When PtTe4 (space group P4/m, No. 83) is calculated with r²SCAN, from the optical spectrum, the plasma energy of the free electrons is 6.59 eV.
When DyNiGa4 (space group Cmcm, No. 63) is calculated with DFT (r2SCAN), the shear modulus is 53 GPa and the Young's modulus is 136 GPa.